At the rev-vdW-DF2 level, the sublimation 1/4 W4Cl16S4(s) → WCl4S(g) (molecular crystal, space group P21/c, 2 formula units per primitive cell) (remark: this method missed its lab check on differences between like compounds) shows a zero-point energy change on sublimation of -2.2 kJ/mol.

At the rev-vdW-DF2 level, solid Cu(tfac)2 (molecular crystal, space group P-1, 1 formula unit per primitive cell) (remark: this method missed its lab check on differences between like compounds) shows a zero-point energy change on sublimation of -4.5 kJ/mol.

According to rev-vdW-DF2, the sublimation 1/2 Sb2Cl10(s) → Cl5Sb(g) (SMILES [Cl][Sb-]1([Cl])([Cl])([Cl])[Cl+][Sb-]([Cl])([Cl])([Cl])([Cl])[Cl+]1) (molecular crystal, space group P21/c, 4 formula units per primitive cell) (remark: this method missed its lab check on differences between like compounds) has a zero-point energy change on sublimation of -2.3 kJ/mol.

According to rev-vdW-DF2, solid Co(C7H10N2)2(C8H5F3NO)2 (C7H10N2 has SMILES CN(C)c1ccncc1, C8H5F3NO has SMILES [O-]C(=Cc1ccccn1)C(F)(F)F) (molecular crystal, space group P-1, 1 formula unit per primitive cell) (remark: this method missed its lab check on differences between like compounds; a free molecule has an imaginary mode) has a zero-point energy change on sublimation of -5.7 kJ/mol.